DD-PBE0 on HSE06 geometries run on GaP, (V(Ga) + V(P)) complex, charge +2, spin 1, about Cs symmetry, nucleus: Ga with 4 P at 2.35 to 2.37 Å, 4.43 Å from the atom with the most spin, mean of 2 alike (remark: the isotropic part lacks core polarization) finished: isotropic ⁶⁹Ga hyperfine coupling a = -17.6 MHz, axial ⁶⁹Ga hyperfine coupling b (A∥ = a + 2b) = 0.92 MHz
PBE0-D4//rev-vdW-DF2 run on solid Cu2(C6H10)2(C2O4) (C6H10 has SMILES CCC#CCC, C2O4 has SMILES O=C([O-])C(=O)[O-]), molecular crystal, space group P21/c, 2 formula units per primitive cell (remark: the same calculation in rev-vdW-DF2 missed its lab check on differences between like compounds) finished: static sublimation energy (no vibrations) = 164.8 kJ/mol, sublimation enthalpy at 298 K = 160.9 kJ/mol, D4 dispersion part of the static sublimation energy = 159.2 kJ/mol
r²SCAN on HSE06 geometries run on m-ZrO2, C(i), charge +3, spin 1/2, about C1 symmetry, nucleus: C with 3 O at 1.35 to 1.39 Å and 3 Zr at 2.65 to 2.76 Å, part of the defect and with the most spin (remark: this charge is never the stable one) finished: net spin on the atom (in its Voronoi cell) = 0.589 electrons
PBE0-D3(BJ)//ωB97X-D3(BJ) run on Cl atom loss from gaseous GeClBr to form GeBr (remark: not checked against measurements) finished: bond dissociation energy at 0 K = 4.02 eV
HSE06 ΔSCF run on ZrO2/SiO2 on Si(001), O atom (bonded to 1 Si at 1.59 Å and 1 Zr at 2.01 Å with an angle of 160°; 0.1 Å into the amorphous ZrO2 from the SiO2/ZrO2 interface nearest the channel's lower face) in a stack (remark: atoms' shifts narrowly missed their lab check; one small model of the interface; includes this model's interface dipole) finished: core-level O 1s binding-energy shift (relative to the mean line inside the amorphous SiO2 on the channel's upper face) = -1.07 eV
transition-state theory on r²SCAN+rVV10 run on clean tungsten (110) surface, reaction HfI4 → HfI3* + I* at a full inhibitor layer of butanethiol (bound by BuSH → C4H9* + S* + ½ H2; 2.7 per nm²), surface cell area 1.48 nm², p = 10 Pa (remark: not checked against measurements; from a constrained structure, not a true saddle; the inhibitors move aside, over an unknown barrier; the product can fall back, so it assumes a further step that takes 1 s; the top may be a constrained point on the way into the layer; with estimated vibrations) finished: log10 of the net rate per site in s⁻¹, ignoring competing reactions (150 °C) = -0.8, log10 of the net rate per site in s⁻¹, ignoring competing reactions (250 °C) = -1.3, log10 of the net rate per site in s⁻¹, ignoring competing reactions (350 °C) = -3.1
RPBE ΔSCF on r²SCAN+rVV10 geometries run on adsorbate-free Mo(110), O atom (bonded to 2 H, and to Mo of the surface) of intact adsorbed H2O, θ = 0.89 nm⁻² (remark: at best metastable, as a reacted form is lower) finished: core-level O 1s binding energy (from the Fermi level, calibrated to one measured line) = 533.55 eV
ωB97M-V//PBE0-D3(BJ) run on gas-phase reaction W(CO)5(CNMe) → W(CO)4(CNMe) + CO, CNMe: methyl isocyanide (remark: this method missed its lab check) finished: bond dissociation enthalpy at 298 K = 182.4 kJ/mol, Gibbs energy of reaction at 298 K and 1 bar = 128 kJ/mol, Gibbs energy of reaction at 500 K and 1 bar = 90 kJ/mol, Gibbs energy of reaction at 700 K and 1 bar = 53 kJ/mol